CH3NH2/IrAl(110) with mixed Al/Ir termination / rev-vdW-DF2 (remark: this method missed its lab check on binding energies) / adsorption free energy in the harmonic approximation at 200 °C and 10 Pa 0.15 eV / adsorption free energy in the harmonic approximation at 300 °C and 10 Pa 0.40 eV / adsorption free energy in the harmonic approximation at 400 °C and 10 Pa 0.65 eV
CH2CH2CH2CH2CH2CH2CH2CH2 ring adsorbed on Ir(111) / optB88-vdW//rev-vdW-DF2 (remark: the same calculation in rev-vdW-DF2 missed its lab check on binding energies) / adsorption free energy in the harmonic approximation at 200 °C and 10 Pa 0.26 eV / adsorption free energy in the harmonic approximation at 300 °C and 10 Pa 0.52 eV / adsorption free energy in the harmonic approximation at 400 °C and 10 Pa 0.77 eV